## BaCa2MgSi2O8 (P-3)
HSE results
calculated electronic band gap: 6.95 eV